First-principles data

Task: estimate the r²SCAN result for the (001) surface of LiRuO3 (P21/m) (7.1 Å film).
Answer: average nearest-neighbor distance 1.863 angstrom, slab thickness between the outermost nuclei 6.555 angstrom and minimum nearest-neighbour distance 1.793 angstrom

Task: estimate the r²SCAN result for the Ca2MgCu4(101) surface (No. 140) (12.0 Å thick).
Answer: average nearest-neighbor distance 2.552 angstrom, slab thickness between the outermost nuclei 11.43 angstrom and minimum nearest-neighbour distance 2.315 angstrom

Q: What does HSE give for the (001) surface of YLF (lithium yttrium tetrafluoride) (5.3 Å thick)?
A: The average nearest-neighbor distance is 1.974 angstrom, the slab thickness between the outermost nuclei is 4.499 angstrom and the minimum nearest-neighbour distance is 1.938 angstrom.

Task: estimate the r²SCAN result for the Y4CS3(100) surface (No. 139) (10.8 Å thick).
Answer: average nearest-neighbor distance 2.547 angstrom, slab thickness between the outermost nuclei 8.507 angstrom and minimum nearest-neighbour distance 2.346 angstrom

Task: estimate the GGA-PBEsol result for a (10-10) film of CuIn (about 11 Å thick, with Au for the outermost In).
Answer: average nearest-neighbor distance 2.572 angstrom, height difference Δz between the highest and lowest atoms 8.825 angstrom and distance from a substituent to the closest unsubstituted atom of the slab 2.542 angstrom

Task: estimate the r²SCAN result for the Y3CuAl5(10-10) surface (No. 189) (12.0 Å thick).
Answer: average nearest-neighbor distance 2.754 angstrom, slab thickness between the outermost nuclei 10.82 angstrom and minimum nearest-neighbour distance 2.672 angstrom

Q: What does r²SCAN give for the (10-10) surface of MnSn (P6/mmm) (16.9 Å film)?
A: The average nearest-neighbor distance is 2.695 angstrom, the slab thickness between the outermost nuclei is 16.02 angstrom and the minimum nearest-neighbour distance is 2.602 angstrom.

Task: estimate the HSE result for the Cu2ZnCl4(101) surface (No. 121) (4.7 Å thick).
Answer: average nearest-neighbor distance 2.228 angstrom, slab thickness between the outermost nuclei 3.614 angstrom and minimum nearest-neighbour distance 2.218 angstrom